DFT results

Q: What does PBEsol give for a P dopant on a Se site (P_Se) in cubic Cd3 Mg1 Se4 (P-43m, No. 215) (sublattice concentration 1/16)?
A: The substitution energy E_sub is 2.3 eV.

Q: What does SevenNet-l3i5 (machine-learned potential) give for a Te dopant on a P site (Te_P) in orthorhombic Ca5 P2 Sb1 (Fmmm, No. 69) (sublattice concentration 1/8)?
A: The substitution energy E_sub is -0.1 eV.